[ωB97M-V/SMD//B3LYP-D4] HF2⁻ attack on Zn(OH)(H2O)2–OIn(OH)2(H2O) with Zn–O bond rupture in water (molecular model of indium, gallium, zinc or tin oxides such as IGZO or ITO), extra explicit waters: 3, etchant: 1 M, path: new group binds to the metal first (remark: this method missed its lab check; includes the metal's uptake of water; the metal may hold too few waters; forms with a further bridge, which can be much lower, were left out): free energy of the Zn–F bond-forming transition state TS1 relative to the isolated reactants at 25 °C = -8.8 kJ/mol, ΔG(separated reactants → intermediate) at 25 °C, with the bond still intact and a new ligand other than water on the metal = -38.9 kJ/mol, free energy of the second transition state (Zn–O bond breaking) relative to the isolated reactants at 25 °C = -12.8 kJ/mol, Gibbs free energy of the product complex relative to the separated reactants at 25 °C = -25.6 kJ/mol
[ωB97M-V/C-PCM//B3LYP-D4] hydrolytic cleavage of the germanium–silicon bond of the SiGe model compound GeH2(SiH3)-SiH3 by H2O in an aqueous medium, direct mechanism in pure water, no adduct, 4 extra explicit H2O (remark: this method missed its lab check; a structure keeps a stray imaginary mode): Gibbs energy of the first transition state relative to the separated reactants (2 Ge-O bonds form and Ge-Si breaks, 25 °C) = 216.4 kJ/mol
[PBE0-D3(BJ)/SMD//B3LYP-D4] the aqueous cleavage of the Ge-O bond of GeF3-OSi(OH)3 (a cluster model of a silicate of Ge) by HF2⁻, 3 further explicit waters, etchant at 1 mol/L, associative path (remark: this method missed its lab check; no saddle was found, so a constrained structure stands in for it): ΔG_TS1 referenced to the separate reactants (Ge–F bond making and H transfer, T = 25 °C) = 4.3 kJ/mol
[PBE0-D3(BJ)/SMD//B3LYP-D4] H3PO4-assisted hydrolysis of the Si–N bond in the SiCN cluster model SiF3-NHCH3 in aqueous solution, associative attack at 1 molar etchant, with 3 more water molecules included explicitly (remark: this method missed its lab check; no saddle was found, so a constrained structure stands in for it; in ωB97M-V/SMD it lies below a neighboring minimum, so is no barrier from that side): free energy of the Si–O bond-forming transition state TS1 relative to the isolated reactants at 25 °C = 24.0 kJ/mol